crystal & system & method & remark & result \\
\hline
aqueous Si-N bond scission in Si(OH)F₂-NHSiH₃ (a cluster representing silicon nitride) by HF in the presence of H₃O⁺ & 3 additional explicit water molecules, 1 M preassociated etchant, associative pathway & r²SCAN-D4/SMD//B3LYP-D4 & this method missed its lab check; ωB97M-V's Si-N barriers are far below those from measured etch rates & ΔG‡ at 25 °C (maximum rise in G from the reactants or any prior minimum) 46.1 kJ mol⁻¹; base-10 logarithm of the per-bond Eyring rate in s⁻¹ at 25 °C and a pre-associated etchant concentration of 1 mol L⁻¹ 4.7 \\
the aqueous cleavage of the Si-H bond of SiH(SiH3)2-H (a cluster model of silicon) by HF & 3 further explicit waters, etchant at 1 mol/L, associative path & DLPNO-CCSD(T)/CBS//B3LYP-D4 plus ωB97M-V/SMD solvation & this method missed its lab check & ΔG‡ at 25 °C (maximum rise in G from the reactants or any prior minimum) 101.8 kJ mol⁻¹; log10 of the reaction rate per bond in 1/s from the Eyring equation at 25 °C with 1 M etchant -5.0 \\
the aqueous cleavage of the Zr-N bond of Zr(OH)3-NH2 (a cluster model of the oxidised surface of a nitride of Zr) by acid hydrolysis with H3O⁺ & 3 further explicit waters, etchant at 1 mol/L, hydrolysis & ωB97M-V/SMD//B3LYP-D4 & this method missed its lab check; the metal has fewer neighbors than in many solids, so may react far more easily than its film; the metal may hold too few waters; ωB97M-V's barriers on metals are below measured ones & ΔG‡ at 25 °C (maximum rise in G from the reactants or any prior minimum) 54.3 kJ mol⁻¹; log10 of the reaction rate per bond in 1/s from the Eyring equation at 25 °C with 1 M etchant 3.3 \\
Si nitride Si-N scission by HCl (Si(OH)₃-NHSiH₃ cluster, aqueous phase) & 3 additional explicit water molecules, 1 M preassociated etchant, associative pathway & ωB97M-V/C-PCM//B3LYP-D4 & this method missed its lab check; ωB97M-V's Si-N barriers are far below those from measured etch rates & ΔG‡ at 25 °C (maximum rise in G from the reactants or any prior minimum) 48.0 kJ mol⁻¹; base-10 logarithm of the per-bond Eyring rate in s⁻¹ at 25 °C and a pre-associated etchant concentration of 1 mol L⁻¹ 4.4 \\
aqueous cleavage of the Zn-O bond of Zn(OH)(H2O)2-OGa(OH)2(H2O) (a cluster model of an oxide of In, Ga, Zn or Sn, such as IGZO or ITO) by oxalic acid & alternative path (not the lowest found) with the incoming ligand adding to the metal first, 3 extra explicit waters, 1 M etchant & LC-ωPBE-D3(BJ)/SMD//B3LYP-D4 & this method missed its lab check; rough, as a constrained structure stands in for a saddle; the metal has fewer neighbors than in many solids, so may react far more easily than its film; the metal may hold too few waters; ωB97M-V's barriers on metals are below measured ones; forms with a further bridge, which can be much lower, were left out & ΔG‡ at 25 °C (maximum rise in G from the reactants or any prior minimum) 26.6 kJ mol⁻¹ \\
oxidative attack of H₂O₂ on the Si–Si bond of the SiGe model cluster SiH(GeH₃)₂-SiH₃ in aqueous solution & microsolvated by 3 additional H2O, etchant at 1 M, multistep oxidative route, not the lowest identified & PBE0-D3(BJ)/SMD//B3LYP-D4 & this method missed its lab check & ΔG‡ at 25 °C (maximum rise in G from the reactants or any prior minimum) 120.2 kJ mol⁻¹ \\
reaction in water of the HF₂⁻ anion with the silicon nitride model compound Si(NHSiH₃)(OH)₂-NHSiH₃ to break the Si–N bond & 3 extra explicit H2O, [etchant] = 1 M, associative pathway & PBE0-D3(BJ)/SMD//B3LYP-D4 & this method missed its lab check; ωB97M-V's Si-N barriers are far below those from measured etch rates & ΔG‡ at 25 °C (maximum rise in G from the reactants or any prior minimum) 58.8 kJ mol⁻¹; log10 of the reaction rate per bond in 1/s from the Eyring equation at 25 °C with 1 M etchant 2.5 \\
the aqueous cleavage of the Si-N bond of Si(OH)3-N(SiH3)2 (a cluster model of silicon nitride) by water & 3 further explicit waters, in pure water, an alternative to the lowest path found, direct path with no adduct & r²SCAN-D4/SMD//B3LYP-D4 & this method missed its lab check; ωB97M-V's Si-N barriers are far below those from measured etch rates & ΔG‡ at 25 °C (maximum rise in G from the reactants or any prior minimum) 101.3 kJ mol⁻¹ \\
the aqueous cleavage of the W-O bond of WO2(OH)-OWO2OH (a cluster model of WO3) by HBr & 3 further explicit waters, etchant at 1 mol/L, its parts already together, a path on which the metal first binds the new group & PBE0-D3(BJ)/SMD//B3LYP-D4 & this method missed its lab check; the metal has fewer neighbors than in many solids, so may react far more easily than its film; the metal may hold too few waters; ωB97M-V's barriers on metals are below measured ones; forms with a further bridge, which can be much lower, were left out & ΔG‡ at 25 °C (maximum rise in G from the reactants or any prior minimum) 61.4 kJ mol⁻¹; base-10 logarithm of the per-bond Eyring rate in s⁻¹ at 25 °C and a pre-associated etchant concentration of 1 mol L⁻¹ 2.0 \\
H₃O⁺-assisted cleavage of the Si-Si bond in the silicon model cluster Si(SiH₃)(OH)₂-SiH₃ by HF in water & 3 additional explicit water molecules, 1 M preassociated etchant, associative pathway & PBE0-D3(BJ)/SMD//B3LYP-D4 & this method missed its lab check & ΔG‡ at 25 °C (maximum rise in G from the reactants or any prior minimum) 95.4 kJ mol⁻¹; base-10 logarithm of the per-bond Eyring rate in s⁻¹ at 25 °C and a pre-associated etchant concentration of 1 mol L⁻¹ -3.9 \\
oxidation by aqueous HO₂⁻ of the Ge–Ge bond in germanium modeled as a GeF₃–GeH₃ cluster & extra explicit H2O: 3, etchant: 1 mol/L, reaction type: multistep oxidation & ωB97M-V/C-PCM//B3LYP-D4 & this method missed its lab check; probably too high, as this functional overestimates saddles with a long O-O bond; ωB97M-V's barriers for Ge and SiGe are far above those from measured etch rates & ΔG‡ at 25 °C (maximum rise in G from the reactants or any prior minimum) 87.1 kJ mol⁻¹; log10 of the reaction rate per bond in 1/s from the Eyring equation at 25 °C with 1 M etchant -2.5 \\
reaction GeH(GeH₃)(OH)-GeH₃ + HF₂⁻ (Ge-Ge cleavage, aqueous, Ge cluster model) & direct mechanism with no adduct intermediate, 3 additional explicit waters, etchant concentration 1 mol/L & LC-ωPBE-D3(BJ)/SMD//B3LYP-D4 & this method missed its lab check; ωB97M-V's barriers for Ge and SiGe are far above those from measured etch rates & ΔG‡ at 25 °C (maximum rise in G from the reactants or any prior minimum) 136.8 kJ mol⁻¹; log10 of the reaction rate per bond in 1/s from the Eyring equation at 25 °C with 1 M etchant -11.2 \\
H₃PO₄-induced Hf–O bond scission in Hf(OH)₃-OSi(OH)₃ (a cluster representing hafnium silicate) in water & pathway with the entering group first bound to the metal, at 1 M etchant with 3 more explicit waters & ωB97M-V/SMD//B3LYP-D4 & this method missed its lab check; the metal has fewer neighbors than in many solids, so may react far more easily than its film; the metal may hold too few waters; ωB97M-V's barriers on metals are below measured ones; forms with a further bridge, which can be much lower, were left out & ΔG‡ at 25 °C (maximum rise in G from the reactants or any prior on- or off-path minimum) 59.0 kJ mol⁻¹; log10 of the reaction rate per bond in 1/s from the Eyring equation at 25 °C with 1 M etchant 2.4 \\
cleavage of the Si-Si bond in the silicon model cluster SiH(SiH₃)₂-SiH₃ by HF assisted by a second HF in water & 3 additional explicit water molecules, 1 M preassociated etchant, associative pathway & ωB97M-V/C-PCM//B3LYP-D4 & this method missed its lab check & ΔG‡ at 25 °C (maximum rise in G from the reactants or any prior minimum) 147.7 kJ mol⁻¹; base-10 logarithm of the per-bond Eyring rate in s⁻¹ at 25 °C and a pre-associated etchant concentration of 1 mol L⁻¹ -13.1 \\
aqueous Si-F hydrolysis on post-halogen-etch Si (SiH(SiH₃)₂-F cluster) with H₃O⁺ as the acid & 3 additional explicit H₂O, etchant at 1 mol L⁻¹, alternative pathway (direct, no adduct) rather than the lowest found & ωB97M-V/SMD//B3LYP-D4 & this method missed its lab check; rough, as a constrained structure stands in for a saddle; probably too high, as the hydronium must stay beside the bond & ΔG‡ at 25 °C (maximum rise in G from the reactants or any prior minimum) 97.6 kJ mol⁻¹ \\
the aqueous oxidation of the Ge-Si bond of Ge(OSiH3)2(SiH3)-SiH3 (a cluster model of SiGe under its native oxide) by H2O2 & 3 further explicit waters, etchant at 1 mol/L, an alternative to the lowest path found, multistep oxidation & ωB97M-V/SMD//B3LYP-D4 & this method missed its lab check; ωB97M-V's barriers for Ge and SiGe are far above those from measured etch rates & ΔG‡ at 25 °C (maximum rise in G from the reactants or any prior minimum) 106.5 kJ mol⁻¹ \\
aqueous cleavage of the Si-O bond of SiF3-OSO2OH (a cluster model of SiO2 in sulfuric acid) by H3PO4 & 3 extra explicit H2O, [etchant] = 1 M, associative pathway & PBE0-D3(BJ)/SMD//B3LYP-D4 & this method missed its lab check & ΔG‡ at 25 °C (maximum rise in G from the reactants or any prior minimum) 36.5 kJ mol⁻¹; log10 of the reaction rate per bond in 1/s from the Eyring equation at 25 °C with 1 M etchant 6.4 \\
OH⁻-mediated Si–O bond scission in the SiO₂ model cluster Si(OH)₂F-OSiH₃ in water & 2 extra explicit H2O, [etchant] = 1 M, associative pathway & LC-ωPBE-D3(BJ)/SMD//B3LYP-D4 & this method missed its lab check & ΔG‡ at 25 °C (maximum rise in G from the reactants or any prior minimum) 58.2 kJ mol⁻¹; log10 of the reaction rate per bond in 1/s from the Eyring equation at 25 °C with 1 M etchant 2.6 \\
In–P bond oxidation in In(OH)₂(H₂O)-PH₂ (InP cluster model) by aqueous H₂O₂ & extra explicit H2O: 3, etchant: 1 mol/L, reaction type: multistep oxidation & LC-ωPBE-D3(BJ)/SMD//B3LYP-D4 & this method missed its lab check; the metal has fewer neighbors than in many solids, so may react far more easily than its film; the metal may hold too few waters; ωB97M-V's barriers on metals are below measured ones & ΔG‡ at 25 °C (maximum rise in G from the reactants or any prior minimum) 145.0 kJ mol⁻¹; log10 of the reaction rate per bond in 1/s from the Eyring equation at 25 °C with 1 M etchant -12.6 \\
aqueous cleavage of the Si-C bond of Si(OH)3-CH2OH (a cluster model of a low-k film, as made or after a plasma) by water & 3 additional explicit water molecules, pure water, associative mechanism & ωB97M-V/SMD//B3LYP-D4 & this method missed its lab check & ΔG‡ at 25 °C (maximum rise in G from the reactants or any prior minimum) 169.2 kJ mol⁻¹; log10(k_Eyring/s⁻¹) per bond at 25 °C in pure water -16.8 \\
the aqueous cleavage of the Si-N bond of Si(CH3)(NH2)2-NHSiH3 (a cluster model of SiCN) by water (helped by H3PO4) & 3 further explicit waters, etchant at 1 mol/L, associative path & ωB97M-V/C-PCM//B3LYP-D4 & this method missed its lab check; probably overstates the barrier, as another protonated group would leave first; ωB97M-V's Si-N barriers are far below those from measured etch rates & ΔG‡ at 25 °C (maximum rise in G from the reactants or any prior minimum) 46.5 kJ mol⁻¹; log10 of the reaction rate per bond in 1/s from the Eyring equation at 25 °C with 1 M etchant 4.6 \\
the aqueous cleavage of the Si-Ge bond of SiH2(GeH3)-GeH3 (a cluster model of SiGe) by NH3 & 3 further explicit waters, etchant at 1 mol/L, direct path with no adduct & ωB97M-V/C-PCM//B3LYP-D4 & this method missed its lab check; ωB97M-V's barriers for Ge and SiGe are far above those from measured etch rates & ΔG‡ at 25 °C (maximum rise in G from the reactants or any prior minimum) 130.8 kJ mol⁻¹; log10 of the reaction rate per bond in 1/s from the Eyring equation at 25 °C with 1 M etchant -10.1 \\
Si–N hydrolysis (cluster: Si(NH₂)₃-N(CH₃)SiH₃, model for: SiCN, reagent and solvent: water) & 3 additional explicit water molecules, pure water, associative mechanism & LC-ωPBE-D3(BJ)/SMD//B3LYP-D4 & this method missed its lab check; probably overstates the barrier, as another protonated group would leave first; ωB97M-V's Si-N barriers are far below those from measured etch rates & ΔG‡ at 25 °C (maximum rise in G from the reactants or any prior on- or off-path minimum) 97.1 kJ mol⁻¹; log10(k_Eyring/s⁻¹) per bond at 25 °C in pure water -4.2 \\
aqueous GeH₂(SiH₃)-OH + H₃PO₄ reaction (Ge–O cleavage, SiGe cluster model) & 3 extra explicit H2O, [etchant] = 1 M, associative pathway & r²SCAN-D4/SMD//B3LYP-D4 & this method missed its lab check & ΔG‡ at 25 °C (maximum rise in G from the reactants or any prior minimum) 42.0 kJ mol⁻¹; log10 of the reaction rate per bond in 1/s from the Eyring equation at 25 °C with 1 M etchant 5.4 \\